At the BEEF-vdW level, ordered In0.8Al0.2Sb0.2P0.8 in Imm2 shows a direction-averaged hole mass m_h (harmonic mean) of 0.106 m₀ and a mixing enthalpy with respect to Imm2 In4AlSb5 and Imm2 In4AlP5 of 30.12 meV/atom.